First-principles data

HISS run on WAg5 [R32] finished: bulk modulus B_0 = 125 GPa